First-principles data

| Compound | Space group | Case | Functional | Remark | Result |
|---|---|---|---|---|---|
| In5As2Sb3 | C2/m | neutral Sb-on-In antisite (site 1 of 3), 30-atom cell, from the pure elements | DFT (LDA) | doubtful: it includes the strain energy of another functional's geometry | defect formation energy 0.18 eV |
| ZnNiCu2Te4 | #121 | Se_Te defect, 1 in 16 | MS0 | - | DOS near EF (about ±0.4 eV) 0.665 states/eV per atom |
| NiAl5 | P4/mmm | (110) surface, 9.9 Å film | DFT (r2SCAN) | - | average nearest-neighbor distance 2.610 Å; height difference between the highest and lowest nuclei in the film 8.082 Å; minimum interatomic distance 2.366 Å |
| (100)-oriented TaGeSb surface | #129 | 7.4 Å film | r2SCAN+SOC | - | DOS near EF (about ±0.2 eV) 0.722 states/eV per atom |
| Zr4Hf2Sc | #166 | - | DFT (PBEsol) | - | DOS near EF (about ±0.2 eV) 1.097 states/eV per atom; Voigt–Reuss–Hill shear modulus 39.20 GPa; VRH Young's modulus 103.2 GPa; C11 153.0 GPa; C12 61.55 GPa; C13 64.28 GPa |
| LaZn2In | Pmma | (001) surface, 15.3 Å film | DFT (PBEsol) | - | work function 3.55 eV |
| PdCu5Ag3 | Imm2 | - | EAM (force field) | - | shear sound speed (polycrystalline) 1.452 km/s; Debye temperature derived from elastic moduli 202.4 K |
| GaBPSb | #8 | Se_P defect (next to 1 B), 1 in 6 | DFT (r2SCAN) | - | DOS near EF (about ±0.4 eV) 0.169 states/eV per atom |
| NiAuSb | #216 | neutral B_i defect, 24-atom cell, from the pure elements | SCAN+rVV10 | doubtful: it includes the strain energy of another functional's geometry | defect formation energy 1.69 eV |
| BaScCuTe3 | Cmcm | neutral Sc interstitial, 36-atom cell, from the pure elements | BEEF-vdW | doubtful: it includes the strain energy of another functional's geometry | defect formation energy 1.93 eV |
| delta′-NbN | P63/mmc | As substituting for N, 1 in 18 | DFT (r2SCAN) | - | DOS near EF (about ±0.4 eV) 0.222 states/eV per atom |
| Ni2W | - | (110) film, about 11 Å thick ({111} on the underlying cubic axes), with Pd for the outermost Ni | DFT (PBEsol) | - | DOS near EF (about ±0.2 eV) 0.706 states/eV per atom |
| 1T-niobium disulphide | #164 | Ta_Nb defect, 1 in 9 | mBEEF | - | DOS near EF (about ±0.4 eV) 0.486 states/eV per atom |
| (001)-oriented Al7Ag4 surface | #12 | 13.1 Å film | DFT (PBEsol) | - | work function 4.31 eV |
| (110)-oriented Hf4NO surface | #14 | 9.3 Å film | HISS | - | DOS near EF (about ±0.2 eV) 0.466 states/eV per atom |
| Zr2Pt2SiGe | Pmn21 | - | DFT (PBEsol) | - | volume per atom 16.4 Å^3/atom |